Calculated properties

| Formula | Symmetry | Theory | Result |
|---|---|---|---|
| AlB<sub>5</sub>As<sub>6</sub> | P-6m2, #187 | PBE+D3(BJ) | ρ 3.858 g/cm^3; mean nearest-neighbour distance 2.031 Å; unit-cell edge length a 3.518 Å; cell length c 21.31 Å; average nearest-neighbor distance at the 3-coordinate As site 2.031 Å |
| TaSi<sub>5</sub>C<sub>5</sub>Sn | P3m1, #156 | PBEsol | ρ 5.485 g/cm^3; mean nearest-neighbour distance 1.957 Å; unit-cell edge length a 3.136 Å; cell length c 17.78 Å; average nearest-neighbor distance at the 4-coordinate Ta site 2.661 Å |